DFT results

Crystal & Case & Functional & Remark & Onset of the O K-edge absorption (where the cross-section reaches 0.25 Mb) [eV] & Centroid of the O K-edge absorption (over 528 to 548 eV) [eV] & Peak energy of the O K-edge absorption (1st of 2 peaks) [eV] & Peak energy of the O K-edge absorption (2nd of 2 peaks) [eV] \\
\hline
low-density amorphous structure of InGaZnO$_{4}$ at 5.53 grams per cubic centimetre & O atom (of a hydroxyl; neighbours Ga at 1.95 Å (which has 4 O), Zn at 1.98 Å (4 O); H at 1.002 Å; 1.0 Å from the defect) at interstitial H (charge +1; as a hydroxyl; nearest metals Ga at 2.3 Å, Zn at 2.3 Å, Zn at 2.7 Å, Ga at 2.8 Å and In at 3.0 Å), smeared by 1 eV, energy axis anchored to the peak position measured for ZnO & LAK with a full core hole on r2SCAN geometries & such values missed their lab check; a learned potential made the glass & 533.25 & 539.28 & 536.9 & 539.5 \\